W2GaSi3 (P4mm); DFT (PBEsol); resistivity times mean free path, ρλ (in the basal plane) 14.14 10⁻¹⁶ Ω m²; resistivity times mean free path, ρλ (along c) 49.19 10⁻¹⁶ Ω m²; Poisson's ratio (Hill average) 0.207; longitudinal speed of sound in a polycrystal 6.358 km/s; transverse speed of sound in a polycrystal 3.863 km/s; elastic Debye temperature 530.0 K